Simulation summary

## CuCo2S4 [Fd-3m]
DFT-PBE results
bulk modulus K: 114 GPa